r²SCAN+U predicts that EuWF<sub>6</sub> (C2/m, monoclinic) has a T<sub>N</sub> of 28 K, a magnetic transition temperature from mean-field theory (MFT) of 39 K, a Curie–Weiss temperature of 15 K, a bandwidth of the spin-wave dispersion of 12 meV and a maximum magnon velocity v<sub>max</sub> of 0.79 km/s. r²SCAN+U predicts that Eu2ZnVO2Se2 (P3m1) has a T<sub>N</sub> of 168 K, a magnetic transition temperature from mean-field theory (MFT) of 415 K, a Curie–Weiss temperature of 44 K and a bandwidth of the spin-wave dispersion of 139 meV. DFT (r2SCAN) gives Cr<sub>2</sub>O<sub>5</sub> (P-1, triclinic) a T<sub>N</sub> of 81 K. In the lab, Cr2O5 (phase not stated) shows a Néel temperature of 100 K. DFT (r2SCAN) predicts that 9R-BaMnO<sub>3</sub> has a T<sub>N</sub> of 187 K, a magnetic transition temperature from mean-field theory (MFT) of 345 K, a Curie–Weiss temperature of -357 K, a bandwidth of the spin-wave dispersion of 69 meV, a maximum magnon velocity v<sub>max</sub> of 19 km/s and a slowest magnon speed of 13 km/s. Experiment gives BaMnO3 (R-3m) a Néel temperature of 350 K (9H, approximate). r²SCAN+U predicts that orthorhombic EuSc2Se4 (Pnma) has a T<sub>N</sub> of 7.5 K, a magnetic transition temperature from mean-field theory (MFT) of 14 K, a Curie–Weiss temperature of 7.6 K, a bandwidth of the spin-wave dispersion of 1.7 meV, a maximum magnon velocity v<sub>max</sub> of 0.25 km/s and a slowest magnon speed of 0.12 km/s. DFT (r2SCAN) predicts that tetragonal La2CoNiC (P4/mmm) (remark: The state that began with all its spins parallel has lost its moments, and lies 55 meV per spin above this order in r2SCAN, which is far less than parallel spins do in the model. So its spins don't follow the model, and none of these values can be relied on) has a T<sub>N</sub> of 315 K. DFT (r2SCAN) predicts that NaMnSb (P4/nmm, tetragonal) has a T<sub>N</sub> of 261 K, a magnetic transition temperature from mean-field theory (MFT) of 814 K, a bandwidth of the spin-wave dispersion of 94 meV and a maximum magnon velocity v<sub>max</sub> of 26 km/s. Experimentally, NaMnSb (P4/nmm) has a Néel temperature of 380 K (PbFCl type). DFT (r2SCAN) predicts that Zr<sub>2</sub>MnAl<sub>3</sub> (P6<sub>3</sub>/mmc, hexagonal) has a T<sub>N</sub> of 104 K, a magnetic transition temperature from mean-field theory (MFT) of 304 K, a Curie–Weiss temperature of -613 K, a bandwidth of the spin-wave dispersion of 96 meV, a maximum magnon velocity v<sub>max</sub> of 44 km/s and a slowest magnon speed of 15 km/s. DFT (r2SCAN) predicts that Y2MnPt3Si4 (P-4m2) has a T<sub>N</sub> of 378 K, a magnetic transition temperature from mean-field theory (MFT) of 578 K, a Curie–Weiss temperature of -142 K, a maximum magnon velocity v<sub>max</sub> of 47 km/s and a slowest magnon speed of 25 km/s.